First-principles data

compound  case  method  Ge–Se(leaving group) distance [Å]
the second intermediate in the aqueous oxidation of the Ge-Se bond of GeH2(OH)-SeGeH3 (a cluster model of GeSe) by H2O2  3 further explicit waters, etchant at 1 mol/L, multistep oxidation; at this point: with the bond whole after the oxidant has split  B3LYP-D4/C-PCM  2.477